Simulation summary

monoclinic Se3 Te1 Ti1 Zr1 (Pm), atomically thin sheet, 5 monolayers by r2SCAN+D3(BJ) (remark: doubtful) → vacuum work function 5.21 eV
(11-20) rhombohedral Ge2 Pb1 Si1 surface (R3m), 6.3 Å thick film by PBEsol → vacuum work function 4.69 eV
trigonal Hf1 Se1 Te1 (P3m1), atomically thin sheet, 2 monolayers by LDA (remark: doubtful) → vacuum work function 5.03 eV
(0001) rhombohedral Ni3 S2 surface (R32), 7.1 Å thick film by r2SCAN → vacuum work function 5.36 eV
LiAuCuIn (F-43m), (110) surface, 6.6 Å film by PBEsol → vacuum work function 3.89 eV
(001) orthorhombic Nb1 Si6 V2 surface (C222), 19.4 Å thick film by PBE → vacuum work function 4.23 eV
(100) monoclinic Co1 Ge2 Mo1 surface (P21), 14.5 Å thick film by PBEsol → vacuum work function 4.61 eV
(11-20) trigonal Ag1 In1 Ni1 surface (P3m1), 6.6 Å thick film by LDA → vacuum work function 4.63 eV
(101) tetragonal As2 Fe2 Sr1 surface (I4/mmm), 11.3 Å thick film by r2SCAN (remark: doubtful) → vacuum work function 4.37 eV
LiBi (P4/mmm), (110) surface, 9.4 Å film by optB86b-vdW → vacuum work function 3.90 eV
NiSi2 (Fm-3m), (110) surface, 9.5 Å film by r2SCAN → vacuum work function 4.82 eV; vs measured: NiSi2 (Fm-3m): work function 5.03 eV
(10-10) C14 HfAl2 surface (P63/mmc), 4.5 Å thick film by PBEsol → vacuum work function 3.93 eV
FeIrAl2 (Fm-3m), (110) surface, 8.3 Å film by PBEsol → vacuum work function 4.88 eV
tetragonal Cu1 O2 Sn1 (P4mm), atomically thin sheet, 3 monolayers by PBE+D3(BJ) (remark: doubtful) → vacuum work function 5.17 eV
WMoSi4 (Cmmm), (010) surface, 11.8 Å film by PBEsol → vacuum work function 4.45 eV
(100) orthorhombic O4 Ti1 V1 surface (Pmn21), 8.7 Å thick film by PBE → vacuum work function 4.48 eV
(11-20) hexagonal Cr1 Mo3 N4 surface (P-6m2), 5.6 Å thick film by r2SCAN (remark: doubtful) → vacuum work function 4.26 eV
Zr, film with its surfaces parallel to the (10-11) planes, approximately 10 Å thick, with Hf on the outermost Zr sites by RPBE+SOC → vacuum work function 3.77 eV
YPtCd, (110) film, about 8 Å thick, with Zn for the outermost Cd by optB88-vdW → vacuum work function 3.23 eV
(110) cubic In surface (Im-3m), 7.9 Å thick film by r2SCAN → vacuum work function 4.06 eV; vs measured: In (tetragonal, I4/mmm): work function 4.12 eV
(11-20) rhombohedral Au1 Co1 Hf2 Sn2 surface (R3m), 8.8 Å thick film by LDA → vacuum work function 4.33 eV
(100) orthorhombic Cl1 K2 P1 Pb1 surface (Cmmm), 6.5 Å thick film by SCAN → vacuum work function 2.55 eV
(100) tetragonal Mn2 Sb1 surface (P4/nmm), 3.9 Å thick film by PBE (remark: not the ground state) → vacuum work function 3.94 eV
rock-salt ScS (Fm-3m), (110) surface, 9.1 Å film by r2SCAN → vacuum work function 2.92 eV